{"formula": "amorphous In-Ga-Zn oxide (In:Ga:Zn = 1:1:4)", "case": "O atom (neighbours Zn at 1.93 Å (which has 3 O), Zn at 1.96 Å (4 O), Zn at 1.97 Å (4 O), Zn at 2.13 Å (5 O); 2.8 Å from the defect) at an O vacancy holding two H (charge 0; as two H on metals; the missing O was bonded to 1 In, 1 Ga and 2 Zn; nearest metals Ga at 1.8 Å, Zn at 2.1 Å, In at 2.4 Å, Zn at 2.6 Å and Ga at 3.3 Å)", "xc": "HSE06 on r²SCAN geometries", "remark": "such values missed their lab check; a learned potential made the glass", "¹⁷O quadrupole coupling C_Q (eQV_zz/h) [MHz]": 2.95, "EFG asymmetry parameter η": 0.46}
{"formula": "near-interfacial V_O in an amorphous ZrO₂/SiO₂ bilayer, both layers amorphous", "case": "2.7 Å from interface 2 in a-SiO₂, coordinated by 2 Si, EF at the a-ZrO₂ VBM, chemical potential referenced to O₂ molecules", "xc": "DFT-HSE06", "remark": "one site in one model; not converged with the cell's size; not checked against measurements", "formation energy of the defect with charge q = +2 [eV]": -0.23, "formation energy of the defect with charge q = +1 [eV]": 3.34}
{"formula": "amorphous In-Ga-Zn-O (In:Ga:Zn = 3:1:2)", "case": "O atom (bonded to 1 In, 1 Ga and 2 Zn; 3.51 Å from the defect) at interstitial H (charge -1; as a hydroxyl; nearest metals Ga at 2.4 Å, Ga at 2.5 Å, In at 2.6 Å, In at 2.7 Å and Zn at 3.2 Å)", "xc": "DFT-r2SCAN", "remark": "such values missed their lab check; a learned potential made the glass; it may ionize in a larger cell; metals trap two of the electrons, and in HSE06 such forms are almost never as stable as charge +1", "¹⁷O quadrupole coupling C_Q (eQV_zz/h) [MHz]": 1.70, "EFG asymmetry parameter η": 0.07}
{"formula": "In-Zn-O in the amorphous phase (In:Zn at. ratio 1:5)", "case": "O atom (of a hydroxyl; neighbours Zn at 1.99 Å (which has 4 O), Zn at 2.07 Å (4 O), In at 2.17 Å (5 O); H at 1.022 Å; 1.02 Å from the defect) at interstitial H (charge +1; as a hydroxyl; nearest metals Zn at 2.4 Å, Zn at 2.5 Å, Zn at 2.5 Å, Zn at 2.6 Å and In at 2.7 Å)", "xc": "r²SCAN with half a core hole", "remark": "such values missed their lab check; a learned potential made the glass", "defect-induced shift of the same atom's O K-edge onset [eV]": 1.51, "O K-edge absorption centroid shift relative to the same atom without the defect [eV]": 1.56}
{"formula": "amorphous In₃GaZn₂O₈ with an amorphous Al₂O₃ overlayer", "case": "Ga atom (bonded to 3 O at 1.83 to 1.90 Å and 1 N at 1.91 Å; bonded to the added N; 0.4 Å into the amorphous In3GaZn2O8 from the interface) at an O vacancy with added NH (charge 0; 1.1 Å into the amorphous In3GaZn2O8 from the interface) in a stack", "xc": "DFT-HSE06", "remark": "one small model of the interface", "IAO atomic charge of gallium in the electronic ground state [e]": 1.04}
{"formula": "extra Ag atom in PSG with P:Si = 1:8", "case": "charge state +1, EF at midgap, averaged over the lowest-energy site of each cell", "xc": "HSE06 on r²SCAN geometries", "remark": "not checked against measurements; the glass is a bond-switching model", "solution energy relative to an isolated Ag atom [eV]": -1.46}
{"formula": "Mg on Zr's site in amorphous Zr41Si11N48", "case": "mean over sites", "xc": "RPBE on r²SCAN geometries", "remark": "not checked against measurements; a learned potential made the glass; some hops differ from the host atom's; sites were chosen for an easy hop of the host's atom", "binding energy of the solute–V_Zr pair at neighbouring sites (positive = bound) [eV]": -0.34, "ΔEa vs Zr self-diffusion, vacancy hop (barrier difference − binding) [eV]": -1.04}
{"formula": "TiN", "sg": "Fm3̄m", "case": "close-packed B-type step (triangular microfacet) on the Ti-terminated (111) surface, not reconstructed, height of one monolayer", "xc": "LDA on rescaled PBEsol geometries", "remark": "the same calculation in r2SCAN+rVV10 missed its lab check; the unreconstructed terrace may be unstable against steps", "isolated-ledge energy per unit length extrapolated from vicinal surfaces with 6.0–13.8 Å wide terraces [meV/Å]": -198.5}